Computed values

Calculations on hexagonal As2 Ti1 Zr1 [P63mc] with HSE06 hybrid DFT yield a DOS within ~0.2 eV of EF of 0.299 states/eV per atom.
Calculations on tetragonal Fe1 Ni1 Si2 Zr1 [I-4m2] with rev-vdW-DF2 yield a DOS within ~0.4 eV of EF of 0.618 states/eV per atom.
Calculations on orthorhombic Cu1 Na1 Te3 Zr1 (001) [Pnma] (10.8 Å film) with HISS yield a valence band maximum below the vacuum level of 5.2 eV.
With MACE-MPA-0 (machine-learned potential), we obtain for Ba3La3As2PSe3 [Cm] a Voigt–Reuss–Hill shear modulus of 30.10 GPa, an E_VRH of 75.28 GPa, a max. Γ phonon freq. (computed cell) of 194.2 cm-1, an alloy formation enthalpy from the R3m parent compounds BaLaPSe and BaLaAsSe of -0.005 meV atom⁻¹, a Voigt-Reuss-Hill Poisson ratio ν_VRH of 0.251 and a longitudinal wave speed cL in a polycrystal of 4.159 km/s.
With HSE06 hybrid DFT, we obtain for antimony replacing platinum (6-fold site) in tetragonal Pt3 Se4 [I41/amd] (1 in 12) a DOS within ~0.4 eV of EF of 0.271 states/eV per atom.
Calculations on tetragonal Co3 Pt5 [P4/mmm] with HSE12s yield a DOS within ~0.4 eV of EF of 0.316 states/eV per atom, a spin polarisation of the electronic states near the Fermi level of -10.64 % and a maximum atom-resolved spin moment of 2.631 μB.
With PET-OMat-S (machine-learned potential), we obtain for monoclinic Cd4 Mg2 S2 Se1 Te3 [C2] a max. Γ phonon freq. (computed cell) of 271.7 cm-1.
With r2SCAN meta-GGA, we obtain for Br substituting for Se in NaAg2TlSe2 [P-3m1] (1 in 18) a computed widest band gap in the vicinity of the Fermi level of 0.281 eV and a computed highest occupied to lowest unoccupied eigenvalue gap of 0.000 eV.